Calculated properties

Calculations on AuVF6 in R-3 (+1% uniaxial strain along [0001]) with DFT (PBEsol) yield an atomic volume of 14.1 Å^3/atom.